Formula; System; Method; Remark; 91Zr isotropic hyperfine interaction at the main spin-bearing atom, charge state -1 [MHz]
substitutional Zr on the Si site near the interface of orthorhombic Hf0.5Zr0.5O2(100) on amorphous SiO2; 1.1 Å into the amorphous SiO2 from interface 1, at a site bonded to 4 O; HSE06; "one site in one model; this method missed its lab check"; -646.7